Simulation summary

WOF4 + SiCl4 → WOClF3 + SiCl3F TS (ligand exchange, gas phase), singlet path
functional: ωB97X-D3(BJ)
W-F distance (breaking bond): 2.02 Å
W-F Mayer bond order (breaking bond): 0.54
Si-Cl distance (breaking bond): 2.15 Å
Si-Cl Mayer bond order (breaking bond): 0.88
W-Cl distance (forming bond): 2.56 Å
W-Cl Mayer bond order (forming bond): 0.46

gas-phase TS for protolytic formation of WOFI3 from WOF2I2 and HI with release of HF, singlet path
functional: ωB97X-D3(BJ)
W-F distance (breaking bond): 2.07 Å
W-F Mayer bond order (breaking bond): 0.56
H-I distance (breaking bond): 1.72 Å
H-I Mayer bond order (breaking bond): 0.73
W-I distance (forming bond): 2.94 Å
W-I Mayer bond order (forming bond): 0.47